DFT results

Within sX-LDA, Na_K^× in CoNaK2N6O12 (space group Fm-3) (44 atoms per supercell) is found to have a calculated widest gap in the density of states around EF of 4.602 eV and a calculated electronic gap between occupied and empty levels of 4.602 eV.